When orthorhombic strontium gallate (SrGa₂O₄) in No. 40 is calculated with DFT (r2SCAN), the theoretical largest eigenvalue gap in the neighborhood of the Fermi level is 3.423 eV and the theoretical highest occupied to lowest unoccupied eigenvalue gap is 3.423 eV. Measurements on SrGa2O4 (phase not stated) find an optical gap of 4.7 eV (optical absorption).

We ran hybrid DFT (HSE06) on a neutral Te-on-Be antisite in Be2Zn2STe3 in P-4m2 (32-atom cell) and found that its theoretical largest eigenvalue gap in the neighborhood of the Fermi level is 0.801 eV and its theoretical highest occupied to lowest unoccupied eigenvalue gap is 0.801 eV.

We ran HISS on cubic Ta₃Ba₄LiO₁₂ in No. 229 and found that its theoretical largest eigenvalue gap in the neighborhood of the Fermi level is 5.260 eV and its theoretical highest occupied to lowest unoccupied eigenvalue gap is 5.260 eV.

When a neutral In vacancy (next to 2 N) in In3NPAs in Cm (36-atom cell) is calculated with hybrid DFT (HSE06) (remark: doubtful: the moment doesn't fit the electron count, so bands are partly filled on this k-mesh), the theoretical largest eigenvalue gap in the neighborhood of the Fermi level is 0.277 eV, the theoretical highest occupied to lowest unoccupied eigenvalue gap is 0.000 eV, the net μ_spin per cell is 0.500 μ_B and the largest on-site spin moment is 0.077 μ_B.